We ran r2SCAN+rVV10 on HfI4 adsorbed on a full inhibitor layer of pyridine (bound by pyridine → pyridine*; 2.5 per nm²), less one molecule per cell, on bare (0001) face of ruthenium (lateral cell area: 1.57 nm²) (remark: the inhibitors move aside, over an unknown barrier) and found that its closest approach of the molecule's Hf to any surface Ru atom is 2.48 angstrom, its precursor Hf height above the top non-hydrogen atom of the undisturbed layer is -0.1 angstrom and its net molecular charge in the adsorbed state (Bader partitioning) is -0.16 e.